DFT results

SevenNet-0+D3(BJ) (machine-learned potential) gives monoclinic AlInO$_3$ [C2/m] a softest optical mode frequency at q = 0 (negative if unstable) of 28.20 cm⁻¹.

DFT-r2SCAN predicts that trigonal Cd$_3$HgS$_3$Se [P3m1] has an elastic stiffness coefficient c$_{33}$ of 90.26 GPa, an elastic stiffness coefficient c$_{44}$ of 13.65 GPa, a Poisson's ratio ν$_H$ in the Hill approximation of 0.374, a polycrystalline longitudinal sound velocity of 3.781 km s⁻¹, a transverse sound velocity v$_t$ of the polycrystalline aggregate of 1.694 km s⁻¹ and an elastic-constant Debye temperature T$_D$ of 190.9 K.

SevenNet-0 (machine-learned potential) predicts that In2SeS [Pmn21] has a cell volume per atom of 27 Å³/atom.

PET-OMat-S (machine-learned potential) predicts that hexagonal AgGdGe [P$\bar{6}$2m] (-0.8% (0001) biaxial strain) has an E$_{strain}$ of 0.835 meV per atom and an average in-plane stress (tensile positive) of -0.774 GPa.

LDA+U gives Cu2CoMnO4 [I-4m2] a magnetic moment of 0.9 μB per atom.

SevenNet-0 (machine-learned potential) gives trigonal LuO$_6$ScY$_2$ [P3m1] (+1.5% (0001) biaxial strain) an E$_{strain}$ of 4.781 meV per atom and an average in-plane stress (tensile positive) of 3.834 GPa.

DFT-PBEsol gives monoclinic AlCo$_2$Ni [P2$_1$/m] (at the lattice parameters of IrCo$_2$Ni) a magnetic moment of 0.7 μB per atom.

PET-OMat-S (machine-learned potential) predicts that trigonal Al$_{10}$MoW [P312] (at 8 gigapascals) has a cell volume per atom of 15 Å³/atom.

PBE+D3(BJ) gives trigonal Mo$_2$SSe$_7$W$_2$ [P3m1] a formation enthalpy of -0.7 eV per atom.

In experiments on Ga2O3 (C2/m), the formation enthalpy is -1080 kJ/mol (298 K). DFT-PBEsol predicts that beta-Ga$_2$O$_3$ [C2/m] has a formation enthalpy of -2.0 eV per atom.

PBE+D3(BJ) gives CaMgPBr [R3m] a directionally averaged hole effective mass (harmonic mean) of 0.567 mₑ.

DFT-PBEsol predicts that rhombohedral C$_2$NbY [R$\bar{3}$m] has a cell volume per atom of 13 Å³/atom.